Calculated properties

w-AlN, substitutional osmium on the aluminum site (OsAl), charge -2, spin 3/2, about C3v symmetry, nucleus: Os with 4 N at 2.10 to 2.21 Å, part of the defect and with the most spin | HSE06 hybrid DFT (remark: transition-metal guests' couplings missed their lab check; much of the isotropic part may be the PAW potential's error; the PAW potential made test molecules' isotropic parts too large; the orbital term is left out, and may be large; the isotropic part lacks core polarization; in a test radical the isotropic part was over 25% off the all-electron value) | ¹⁸⁹Os isotropic hyperfine coupling constant: -15.9 MHz
α-quartz O₂Si, substitutional osmium on the silicon site (OsSi), charge +2, spin 1, about C2 symmetry, nucleus: Os with 4 O at 1.77 to 1.78 Å, part of the defect and with the most spin | DD-PBE0 on HSE06 geometries (remark: transition-metal guests' couplings missed their lab check; the ground state is unsure; much of the isotropic part may be the PAW potential's error; the PAW potential made test molecules' isotropic parts too large; the orbital term is left out, and may be large; the isotropic part lacks core polarization) | ¹⁸⁹Os isotropic hyperfine coupling constant: -409 MHz